[PBEsol on HSE06 geometries] monoclinic HfO2 (P21/c), Zr on Hf's site next to interstitial O, charge -1, spin 1/2, about C1 symmetry, nucleus: Hf with 8 O at 2.05 to 2.32 Å, 2.18 Å from the atom with the most spin (remark: this charge is never the stable one; the isotropic part lacks core polarization): ¹⁷⁷Hf isotropic hyperfine parameter a_iso = -16.3 MHz, axial part (A∥ − A_iso)/2 of the ¹⁷⁷Hf hyperfine tensor = -0.51 MHz
[PBEsol on HSE06 geometries] HfZrO4 (HZO) (Pc), complex formed by a fluorine dopant on an oxygen site and an yttrium dopant on a zirconium site, polar orthorhombic phase, Hf and Zr in alternate (001) planes, charge -1, spin 1/2, on the O site with 1 Hf and 2 Zr at a mean 2.11 Å, about C1 symmetry, nucleus: Hf with 7 O at 2.06 to 2.23 Å, 3.39 Å from the atom with the most spin (remark: hardly checked against measurements for such a metal; this charge is never the stable one; the isotropic part lacks core polarization): ¹⁷⁷Hf isotropic hyperfine parameter a_iso = 24.3 MHz, axial part (A∥ − A_iso)/2 of the ¹⁷⁷Hf hyperfine tensor = -1.00 MHz
[r²SCAN on HSE06 geometries] HfSiO4 (hafnium silicate) (I41/amd), complex formed by a boron dopant on a silicon site and a nitrogen dopant on an oxygen site, charge -1, spin 1/2, about Cs symmetry, nucleus: Hf with 7 O at 2.12 to 2.30 Å and 1 N at 2.18 Å, 2.18 Å from the atom with the most spin (remark: the isotropic part lacks core polarization): ¹⁷⁷Hf isotropic hyperfine parameter a_iso = -29.2 MHz, axial part (A∥ − A_iso)/2 of the ¹⁷⁷Hf hyperfine tensor = 1.27 MHz